Computed values

With SevenNet-l3i5 (machine-learned potential), we obtain for TiSiC2 (space group #160) an elastic tensor component C44 of 25.94 GPa and a Poisson's ratio from the Hill-averaged bulk and shear moduli of 0.345.
Calculations on Ca2IrCdC (space group #123) with vdW-DF-cx yield a lowest ω_opt(Γ) (< 0 if imaginary) of 19.12 cm⁻¹.
Calculations on InAlGa2AsSb3 (space group Pm) with PET-MAD-S 1.6 (machine-learned potential) yield a volume per atom of 28.9 Å³ per atom.
With PBEsol, we obtain for Ti2RhPtGa2 (space group P-6m2) (+0.8% biaxial strain in the (0001) plane) a lowest ω_opt(Γ) (< 0 if imaginary) of 38.93 cm⁻¹.
With HSE06, we obtain for TaCoCu4 (space group F-43m) (on the lattice of TaIrCu4) a spin polarization near the Fermi level of 27.27 % and a largest on-site spin moment of 2.037 μB.
Calculations on BaPbF2Br2 (space group #99) with PBEsol yield a Voigt–Reuss–Hill shear modulus of 16.38 GPa, a Hill Young's modulus E_H of 44.13 GPa, an elastic tensor component C11 of 74.78 GPa, an elastic tensor component C12 of 33.99 GPa and an elastic tensor component C13 of 39.59 GPa.
With LDA, we obtain for ZnIn2Se4 (space group P-42m) (-1% biaxial strain in the (001) plane) an energy difference ΔE with respect to the unstrained lattice of 0.868 meV per atom and a direction-averaged in-plane stress σ_ip (positive for tension) of -0.559 GPa.
Calculations on Hf2Ru3Sn (space group #164) with PET-OMat-S (machine-learned potential) yield a lowest ω_opt(Γ) (< 0 if imaginary) of 133.8 cm⁻¹.
Calculations on ZrPdSi (space group P-6m2) with PET-OMAD-S (machine-learned potential) yield a Voigt–Reuss–Hill shear modulus of 67.96 GPa, a Hill Young's modulus E_H of 177.1 GPa, an elastic tensor component C11 of 279.1 GPa, an elastic tensor component C12 of 134.7 GPa, an elastic tensor component C13 of 110.2 GPa and an elastic tensor component C33 of 156.7 GPa.
Calculations on Y2Zr4Pt5Rh (space group I4/mmm) with HSE06 yield an E_f of -1.15 eV atom⁻¹.
Calculations on Ag2MnSnS4 (space group I-42m) with MACE-MPA-0 (machine-learned potential) yield an E_f of -0.16 eV atom⁻¹.
Calculations on Zn2SSe (space group R3m) (+1% biaxial strain in the (0001) plane) with r2SCAN-L yield an energy difference ΔE with respect to the unstrained lattice of 1.654 meV per atom and a direction-averaged in-plane stress σ_ip (positive for tension) of 1.260 GPa.
Calculations on Al4CO4 (space group I-4) with HSE06 yield a crystal density of 2.904 g/cm³, a nearest-neighbor distance averaged over all atoms of 1.815 Å, a lattice parameter along the a axis of 6.854 Å, a unit-cell edge length c of 4.478 Å and a ⟨d⟩ from the Al site to its 4 NNs of 1.843 Å.
With r2SCAN+D3(BJ), we obtain for GaBN2 (space group #115) (remark: doubtful: the cell and its end members may not have kept one structure) an excess enthalpy over a mechanical mixture of F-43m GaN and F-43m BN of 368.4 meV per atom.
With HSE06, we obtain for ordered Al0.75In0.25O (space group #38) (remark: doubtful: the cell and its end members may not have kept one structure) an excess enthalpy over a mechanical mixture of I4/mmm InO and I4/mmm AlO of -15.35 meV per atom.
With PBE0-1/3, we obtain for In3YSb2Se6 (space group #8) a calculated minimum direct band gap of 2.377 eV.